Task: estimate the AM05 result for palladium replacing gold (Pd_Au) in monoclinic AuLiP2 (Cc, No. 9) (1 in 10) (remark: doubtful: it includes the strain energy of another functional's geometry).
Answer: substitution energy 0.1 eV

Task: estimate the SG4 result for a neutral Ag-on-Sn antisite (site 2 of 2) in AgSn2Sb3 (Cc) (36-atom cell).
Answer: density of states within about 0.4 eV of the Fermi level 0.280 states/eV per atom

Task: estimate the HSE06 result for the monoclinic Al2O3 (110) surface (C2/c, No. 15) (9.3 Å film).
Answer: mean distance to the nearest neighbour 1.759 Å, distance between the film's outermost nuclei 8.303 Å and shortest distance between two atoms 1.696 Å

Q: What does HSEsol give for SbP3S6 (Pmc21) (remark: doubtful: it includes the strain energy of another functional's geometry)?
A: The energy of mixing from Sb2S3 and P2S3 in the Pnma structure is 25.88 meV/atom.

Task: estimate the r2SCAN result for the tetragonal Al2YLa (110) surface (P4/mmm, No. 123) (10.3 Å film).
Answer: work function 2.9 eV

Q: What does HSE06 give for V2MoGe6 (C222)?
A: The density of states within about 0.2 eV of the Fermi level is 0.281 states/eV per atom.

Task: estimate the HSE06 result for monoclinic ZrMgNa2Se4 (P2/m, No. 10).
Answer: volume 23 Å³ per atom

Task: estimate the rev-vdW-DF2 result for monoclinic ZrTeSe4 (P2/m, No. 10).
Answer: onset of strong absorption (10 per μm) 1.218 eV, reflectance at 589 nm 50.04 %, refractive index at 589 nm 3.950, extinction coefficient at 589 nm 2.670, refractive index at 193 nm 1.278 and extinction coefficient at 193 nm 1.704

Task: estimate the MS1 result for Pb substituting for In (site 2 of 2) in Y2ScIn3Se6 (C2/m) (1 in 12) (remark: doubtful: it includes the strain energy of another functional's geometry).
Answer: substitution energy 1.0 eV

Q: What does optPBE-vdW give for the (100) surface of RhCo2 (P4/nmm) (6.5 Å film)?
A: The density of states within about 0.2 eV of the Fermi level is 1.407 states/eV per atom, the spin polarisation near the Fermi level is -34.66 % and the largest spin moment on one atom is 1.809 μB.

Task: estimate the r2SCAN result for rhombohedral Pt4Rh (R-3m, No. 166).
Answer: formation energy 0.0 eV per atom

Task: estimate the HISS+SOC result for the hexagonal AuLiC2 (11-20) surface (P-6m2, No. 187) (9.4 Å film).
Answer: computed smallest direct gap 2.345 eV